amorphous InGaZnO4, O atom (bonded to 3 In and 1 Ga at 1.83 to 2.27 Å), defect-free, quenched sample 5
functional: HSE06 on r²SCAN geometries
remark: such values missed their lab check; a learned potential made the glass
quadrupole coupling C_Q of ¹⁷O: -2.34 MHz